Simulation summary

According to HSE06, O at an interstitial site near the interface between (0001)-oriented 4H-SiC and its Al2O3 overlayer (5.0 Å into 4H-SiC from interface 2, C face (000-1) of 4H-SiC against Al2O3, bonded to 1 C + 2 Si at charge +2 and to 3 Si at charge -2) (remark: one site in one model; involves a charge that breaks a bond of the interface's own; this method missed its lab check) has an isotropic C-13 hyperfine coupling of the atom with the most spin (charge state -1) of 94.1 MHz.
According to HSE06, carbon substituting for oxygen together with added hydrogen near the amorphous Al2O3/amorphous InGa3Zn2O8 interface (in the amorphous InGa3Zn2O8, 1.8 Å away from interface 1) (remark: one site in one model; this method missed its lab check) has an isotropic C-13 hyperfine coupling of the atom with the most spin (charge state 0) of 66.8 MHz.
At the HSE06 level, a Si vacancy near the SiO2/4H-SiC(11-20) interface (4H-SiC side of interface 1, depth 3.8 Å, site with 4 C neighbors) (remark: one site in one model; the defect moves or rebonds away from this site; this method missed its lab check) shows an isotropic C-13 hyperfine coupling of the atom with the most spin (charge state +1) of 117.3 MHz.